First-principles data

* ScMnRu2 (No. 123): r2SCAN log moment slope with log volume 1.09, hydrostatic bulk modulus 168 GPa
* NdCo3Ga2 (No. 191): r2SCAN (remark: 4f moments left out) log moment slope with log volume 1.55, hydrostatic bulk modulus 121 GPa